Simulation summary

compound, space group, theory, density of states within about 0.2 eV of the Fermi level [states/eV per atom]
NbSi6W2, "Fmmm, #69", DFT (PBE), 0.278
Co6TaW, "P-6m2, #187", RPBE, 0.964